Simulation summary

1. aqueous Si-N scission with H₃PO₄ as the etching species (SiF₃-N(CH₃)SiH₃ cluster for SiCN), 3 further explicit waters, etchant at 1 mol/L, associative path: ωB97M-V/SMD//B3LYP-D4 (remark: this method missed its lab check; no saddle was found, so a constrained structure stands in for it) electronic energy of the fourth transition state relative to the separated reactants (Si-N breaks and H transfer) -53.1 kJ/mol
2. SiON wet-etch step in which H₃PO₄ cleaves the Si-O bond of the model cluster SiF₃-OSi(NH₂)₃ in water, 3 further explicit waters, etchant at 1 mol/L, associative path: ωB97M-V/SMD//B3LYP-D4 (remark: this method missed its lab check) electronic energy of TS4 (H transfer) relative to the separated reactants -92.1 kJ/mol, electronic energy of the adduct formed as the fourth intermediate, taking the reactants at infinite separation as zero -99.7 kJ/mol, ΔE_elec of TS5 (Si-O bond rupture) relative to infinitely separated reactants -88.3 kJ/mol, electronic energy of the exit-channel complex relative to the separated-reactant asymptote -111.2 kJ/mol